Calculated properties

HfAu3 (space group Pmmn), averaged over orientations, single crystal with fully diffuse surfaces, with the a axis shorter than b
functional: PBEsol + a Boltzmann size-effect model
remark: not checked against measurements; its bulk resistivity comes from a calculation that missed its lab check
resistivity of a 5 nm wide square wire at 295 K: 55.0 uOhm cm
resistivity of a 10 nm wide square wire at 295 K: 38.1 uOhm cm
resistivity of a 20 nm wide square wire at 295 K: 29.7 uOhm cm
resistivity of a 50 nm wide square wire at 295 K: 24.9 uOhm cm